compound & case & method & E_B(Mo 3d5/2) (E_F = 0, calibrated to one experimental line) [eV] & Mo 3d5/2 binding energy shift relative to the substrate peak [eV] & initial-state contribution to the Mo 3d5/2 core-level shift relative to the substrate peak [eV] & Mo 3d5/2 final-state shift vs. the substrate line [eV] \\
\hline
bare Mo(110) slab & surface Mo atom (bonded to 10 Mo, and to O of the adsorbate; level with the adsorbate-free surface's top heavy atom; one of 3 alike) beside intact adsorbed OH, coverage = 0.89/nm2 & r²SCAN ΔSCF on r²SCAN+rVV10 geometries & 227.84 & -0.05 & 0.13 & -0.18 \\